We ran HSE06 on MgCdZnAs₂ (magnesium cadmium zinc arsenide) [I4₁/acd] and found that its calculated energy gap is 0.9 eV.
When BaTi2O5 [C2] is calculated with TASK, the TASK-calculated energy separation between the lowest direct gap and the fundamental gap is 0.53 eV.
When RbGe₃As₃ [Pnma] (temperature: 300, bands: hse06, carriers: holes, doping: 19) is calculated with AMSET without the carriers' screening of phonons (r²SCAN's bands fitted to HSE06's, with spin-orbit coupling), the p-type carrier mobility at 300 K computed with AMSET is 15 cm²/Vs, the hole mobility μh at 300 K along the second-highest-mobility axis (AMSET) is 19 cm²/Vs, the polar optical phonon (POP) fraction of intrinsic hole scattering at 300 K is 90 %, the 1/τ_POP (holes, pure crystal, 300 K) is 94.3 per ps, the hole mobility at p = 10¹⁹ cm⁻³ and 300 K (AMSET) is 11 cm²/Vs and the AMSET-predicted p-type electrical conductivity at a carrier density of 10¹⁹ cm⁻³ and T = 300 K is 18 S/cm.
We ran PBE0 on Sc₄Ga₂O₉ (scandium gallium oxide) [Cmc2₁] and found that its calculated energy gap is 6.1 eV.
We ran r²SCAN+rVV10 on HgAg₂SiTeS₃ [Cm] and found that its E_form is -0.3 eV per atom.
We ran r2SCAN on TiRu₂O₆ (titanium ruthenium oxide) [P4₂/mnm] and found that its E_form is -1.9 eV per atom.
We ran AMSET without the carriers' screening of phonons (r²SCAN's bands fitted to HSE06's, with spin-orbit coupling) on Ba₃Th₃Au₆Sb₈ (barium thorium gold antimonide) [R3] (temperature: 300, bands: hse06, carriers: holes, doping: 19) and found that its Seebeck coefficient calculated with AMSET at 300 K and a hole concentration of 10¹⁹ cm⁻³ is 378 μV/K, its AMSET power factor S²σ at optimal hole doping at 300 K is 24.0 μW/(cm K²), its doping-optimised p-type AMSET power factor along the most favourable axis at 300 K is 24.9 μW/(cm K²), its ratio of the maximum p-type power factor along the best axis to the worst-axis power factor at the same carrier concentration (AMSET, 300 K) is 1.1 and its peak p-type ZT at 300 K with an assumed lattice thermal conductivity is 0.55.
When Li2BeCl4 [Pnma] is calculated with r2SCAN, the average volume per atom is 19 Å^3/atom.
We ran HSE06 on RuPtSb₆ (ruthenium platinum antimonide) [C2/m] and found that its calculated min. direct gap is 0.08 eV.
We ran linear response in r²SCAN on Zr7N [R-3] (spin-orbit: if heavy) and found that its total EPC strength is 0.83.
When Ag₂HgTiS₄ (silver mercury titanium sulfide) [Pmn2₁] is calculated with r²SCAN+rVV10, the E_form is -0.6 eV per atom.
We ran r2SCAN on InAlB₂O₆ [R3̄] and found that its E_form is -2.6 eV per atom.
When Tl₃GeTe₃ [R3̄] is calculated with optB88-vdW, the average volume per atom is 39 Å^3/atom.
When InWO4 [C2/m] is calculated with PBEsol, the E_form is -1.9 eV per atom.
We ran r²SCAN+rVV10 on B₃ON₂F [P2₁2₁2₁] and found that its average volume per atom is 10 Å^3/atom.
When Pb₅SnTe₆ (lead tin telluride) [P3̄m1] is calculated with vdW-DF-cx, the average volume per atom is 33 Å^3/atom.
We ran HSE06 on scandium orthoaluminate (ScAlO₃) [R3m] and found that its ν of the strongest IR band at the HSE06 level is 378 cm-1, its HSE06 IIR of the most intense line is 1530 km/mol per formula unit, its ΣI_IR/V (all modes, HSE06) is 88.24 km/mol per Å³, its HSE06-calculated ratio of the strongest infrared line's strength to the summed strength of all lines is 34 % and its highest Γ-point phonon frequency without LO–TO splitting (HSE06) is 689 cm-1.
When intermetallic YZn₁₀Al₂ [Fmmm] is calculated with phonons alone in r²SCAN, at 300 K, the mean free path of conduction electrons at 300 K with the r2SCAN meta-GGA is 10.3 nm.
When ordered SnAs₁.₅P₀.₅ [Imm2] (temperature: 300) is calculated with r²SCAN+rVV10, the LTC in the direction of easiest heat flow at 300 K from the phonon Boltzmann equation at the r2SCAN level is 8.71 W/(m K), the isotopically pure average lattice thermal conductivity at 300 K (r2SCAN, BTE) is 6.57 W/(m K), the four-phonon scattering fraction for heat-carrying modes at 300 K from the Boltzmann transport equation with r2SCAN is 11.0 %, the mean free path above which phonons carry half of the heat at 300 K (Boltzmann transport, r²SCAN) is 169.9 nm, the lattice thermal conductivity κa at 300 K from r2SCAN BTE calculations is 8.71 W/(m K) and the κ_lat,b (300 K, BTE, r2SCAN) is 8.25 W/(m K).
We ran Boltzmann equation in PET-MAD, on a structure that the potential relaxed and DFT didn't on BiSbTe₄ [P3m1] (temperature: 300) and found that its off-diagonal share of the lattice thermal conductivity at 300 K in an MLIP-based BTE calculation is 14.02 %, its MLIP-BTE ratio of four-phonon to total scattering for heat-conducting modes at T = 300 K is 7.2 %, its MFP below which phonons contribute 50% of κ_lat at 300 K (ML potential, BTE) is 19.4 nm, its aa component of the lattice thermal conductivity tensor at 300 K (phonon Boltzmann equation, ML interatomic potential) is 2.02 W/(m K), its lattice thermal conductivity along the b axis at 300 K from the Boltzmann transport equation with a machine-learning potential is 2.02 W/(m K) and its κL,c(300 K) from MLIP + phonon BTE is 0.33 W/(m K).
We ran r²SCAN+rVV10 on SrNaGe₂O₆ [Fm3̄m] and found that its average volume per atom is 11 Å^3/atom.
We ran r2SCAN on a (1 0 0)-oriented surface of LiHf₆N₈ (lithium hafnium nitride) [Fm3̄m] and found that its E_surf is 1.4 J/m^2.
We ran r2SCAN on TiVFe₄Si₂ (titanium vanadium iron silicide) [R3̄m] and found that its average volume per atom is 11 Å^3/atom.
When HfSnS3 [R-3] is calculated with Meep, on r²SCAN with the gap of HSE06, the wire-grid extinction ratio (ER) at λ = 193 nm is 26.4 dB and the wire-grid transmission for the passed polarisation at 193 nm is 28 %.
When Ga₂HgP₃H₃Te [Cmc2₁] is calculated with HSEsol, of the electrons alone, at long wavelengths, the linear birefringence is 0.040 and the n is 2.683.
When titanium(II) oxide (TiO) [P6̄m2] is calculated with r²SCAN+U, with independent particles, the optical constant k of the film at 365 nm is 3.06 and the film RI at 365 nm is 1.87.
When intermetallic Zr₆RuAl₂ [P6̄2m] is calculated with r2SCAN, the average volume per atom is 21 Å^3/atom.
We ran r2SCAN on Ti₄VN₅ (titanium vanadium nitride) [I4/m] and found that its maximum atomic magnetic moment μ_max is 1.43 μ_B, its magnetization is 0.00 T, its magnitude of the spin polarisation P at the Fermi energy is 0.00 % and its E(lowest non-FM order) − E(FM) is -69.3 meV per magnetic atom.
We ran r2SCAN on a (1 0 0)-oriented surface of MgNi₃O₄ (magnesium nickel oxide) [Pm3̄m] and found that its E_surf is 1.1 J/m^2.
We ran r²SCAN+rVV10 on a (0 0 1)-oriented surface of AcI₂ (actinium iodide) [I4/mmm] and found that its work function φ is 3.6 eV.
We ran r2SCAN on Na6CdCl8 [Fm-3m] and found that its crystal density is 2.52 g/cm3 and its atomization energy per atom is 3.15 eV per atom.
When YC [I41/amd] is calculated with r2SCAN, the average volume per atom is 20 Å^3/atom.